{"compound": "ordered Hf₀.₅Zr₀.₅O₂", "space_group": "P1̄", "system": "Ag_Hf, atomically ordered alloy", "method": "G0W0@r²SCAN + r²SCAN relaxation energies", "remark": "less sure for a partly filled d or f shell; the host's gap may be too narrow; not converged with the cell's size; not checked against measurements", "transition level above valence band (-1/-2) [eV]": 2.11, "transition level above valence band (-2/-3) [eV]": 2.93}